Formula & Space group & Case & Theory & Remark & Result & measured \\
\hline
Sr3SiO5 & I4/mcm & Ba incorporated on the Sr sublattice (8-fold site), 1/12 substitution & DFT-r2SCAN & - & lattice constant a 6.917 Å; lattice constant c 10.85 Å; mean distance from the doped site to its 8 nearest neighbours 2.727 Å; change in volume per atom 1.803 % & - \\
SmCu2In & Fm-3m & - & DFT-PBEsol & not the ground state & lattice constant a 6.654 Å; density 8.844 g/cm³; mean distance to the nearest neighbour 2.881 Å; shortest distance between two atoms 2.881 Å & a = 6.732 Å (MnCu2Al type) \\
GdNbO4 & C2/c & Cu substituting for Nb, 25% Cu & DFT-PBEsol & - & lattice constant a 6.940 Å; lattice constant b 11.01 Å; lattice constant c 5.033 Å; mean distance from the doped site to its 4 nearest neighbours 1.867 Å; change in volume per atom -1.410 % & - \\
β-InSe & P63/mmc & Mo substituting for Se, 1 in 16 & r²SCAN+rVV10 & - & lattice constant a 4.014 Å; lattice constant c 16.32 Å; mean distance from the doped site to its 3 nearest neighbours 2.731 Å; change in volume per atom -4.162 % & - \\
LiHfPtAl & F-43m & - & DFT-r2SCAN & - & lattice constant a 6.290 Å & - \\
AgYSSe & Cmm2 & - & DFT-r2SCAN & - & lattice constant a 9.183 Å; lattice constant b 9.675 Å; lattice constant c 4.173 Å & - \\
AlSr2GeP & P21/m & - & DFT-r2SCAN & - & lattice constant a 7.557 Å; lattice constant b 4.256 Å; lattice constant c 9.374 Å & - \\
V2CaO6 & C2/m & In incorporated on the vanadium sublattice, 1/6 substitution & DFT-PBEsol & - & lattice constant a 10.66 Å; lattice constant b 3.659 Å; lattice constant c 7.194 Å; mean distance from the doped site to its 5 nearest neighbours 2.093 Å; change in volume per atom 1.525 % & - \\
In4Co2La3 & P3 & Hg incorporated on the In sublattice (next to 3 In and 6 La), 1/12 substitution & DFT-r2SCAN & - & lattice constant a 7.995 Å; lattice constant c 3.892 Å; mean distance from the doped site to its 9 nearest neighbours 3.205 Å; change in volume per atom 0.034 % & - \\
Ge6SnSe8 & - & sheet & DFT-PBEsol & - & lattice constant a 9.084 Å; lattice constant b 9.084 Å; height between the outermost atoms 3.002 Å & - \\
HgBaSe2 & Pmc21 & Cl incorporated on the Se sublattice (site 4 of 4), 1/16 substitution & DFT-r2SCAN & - & lattice constant a 4.404 Å; lattice constant b 15.03 Å; lattice constant c 7.679 Å; mean distance from the doped site to its nearest neighbour 3.128 Å; change in volume per atom -0.127 % & - \\
PbSb2O6-type MnSb2O6 & - & Bi incorporated on the Sb sublattice, 8.33% Bi doping & DFT-HSE06 & - & lattice constant a 5.225 Å; lattice constant c 4.685 Å; mean distance from the doped site to its 6 nearest neighbours 2.080 Å; change in volume per atom 0.763 % & - \\